Formula, System, Theory, Result
monolayer MoS₂ decorated with Cl at 2.9 per nm², "recoil ejection of Cl from the surface, single recoil event of 4.789 eV, Cl knocked outward at 0° to the surface normal, starting 4.29 Å below the highest atom, 2 Cl-Mo bonds to the substrate, 1.40 nm² supercell at 0 K", r²SCAN molecular dynamics, force pulling the Cl back (at 10.26 fs) 2.12 eV/Å; force pulling the Cl back (at 22.49 fs) 2.36 eV/Å; force pulling the Cl back (at 37.43 fs) 1.69 eV/Å; force pulling the Cl back (at 55.65 fs) 0.72 eV/Å; force pulling the Cl back (at 76.33 fs) 0.46 eV/Å; force pulling the Cl back (at 99.82 fs) 0.42 eV/Å
"initially bare Ru(0001), then modified (added Cl: 15.9 per nm²)", "recoil ejection of Cl from the surface, kick along the outward normal to the Cl atom, which has 1 Cl-Ru bond to the surface and is outermost, 0.76 nm² cell at 0 K, one trajectory after a recoil of 3.496 eV", r²SCAN molecular dynamics, force pulling the Cl back (at 13.69 fs) 1.85 eV/Å; force pulling the Cl back (at 25.8 fs) 1.90 eV/Å; force pulling the Cl back (at 43.33 fs) 1.33 eV/Å; force pulling the Cl back (at 68.72 fs) 0.67 eV/Å; force pulling the Cl back (at 98.86 fs) 0.31 eV/Å; force pulling the Cl back (at 134.59 fs) 0.11 eV/Å
"initially bare Mo(100), then modified (added Cl: 10.1 per nm²)", "recoil ejection of Cl from the surface, kick along the outward normal to the Cl atom, which has 2 Cl-Mo bonds to the surface and is outermost, 0.79 nm² cell at 0 K, one trajectory after a recoil of 3.985 eV", r²SCAN molecular dynamics, force pulling the Cl back (at 13.12 fs) 2.01 eV/Å; force pulling the Cl back (at 24.69 fs) 1.68 eV/Å; force pulling the Cl back (at 41.26 fs) 1.20 eV/Å; force pulling the Cl back (at 57.94 fs) 0.81 eV/Å; force pulling the Cl back (at 81.78 fs) 0.35 eV/Å
"initially bare Ge(100), with buckled dimers (p(2×2)), then modified (added HCl: 1.6 per nm²)", "recoil ejection of Cl from the surface, kick along the outward normal to the Cl atom, which has 1 Cl-Ge bond to the surface and is outermost, 1.28 nm² cell at 0 K, one trajectory after a recoil of 4.036 eV", r²SCAN molecular dynamics, force pulling the Cl back (at 13.11 fs) 2.17 eV/Å; force pulling the Cl back (at 24.1 fs) 1.88 eV/Å; force pulling the Cl back (at 41.7 fs) 1.35 eV/Å; force pulling the Cl back (at 61.5 fs) 0.71 eV/Å; force pulling the Cl back (at 85.7 fs) 0.33 eV/Å